Computed values

When Ru2Ni2GeSi (P-6m2, no. 187) is calculated with PET-OMat-S (machine-learned potential), the bulk modulus K is 220 GPa.
We ran r2SCAN+D3(BJ) on In4SeS3 (P3m1, no. 156) (remark: doubtful: it includes the strain energy of another functional's geometry) and found that its formation energy per atom is -0.74 eV atom⁻¹.
When B2NP (P-6m2, no. 187) is calculated with GFN1-xTB (tight binding) (remark: doubtful: it relaxed to a cell whose proportions differ from the given one's by over 8%), the softest optical mode frequency at q = 0 (negative if unstable) is -472.4 cm^-1.
When MgZn3O4 (Pm) (+1.5% shear strain between [100] and [001]) is calculated with GGA-PBE, the electron effective mass is 0.21 m0.
We ran HSE06@PBE on Hf2ZrS6 (P-3m1) (+1.5% uniaxial strain along [1-100]) and found that its computed band gap is 1.70 eV.
When LiSbS2 (R-3m, no. 166) (using the LiSbSe2 cell parameters) is calculated with GW (G₀W₀@PBE), the computed band gap is 1.40 eV.
We ran PET-OMat-S (machine-learned potential) on the strontium iron nitride Sr3FeN3 (P63/m, no. 176) and found that its average volume per atom is 19.7 A^3/atom.
We ran PET-MAD-S 1.6 (machine-learned potential) on Sn3SiGe4 (P-43m, no. 215) and found that its G_H is 29.22 GPa, its Young's modulus (Voigt–Reuss–Hill average) is 74.42 GPa, its second-order elastic constant C11 is 82.57 GPa, its second-order elastic constant C12 is 40.88 GPa and its second-order elastic constant C44 is 36.64 GPa.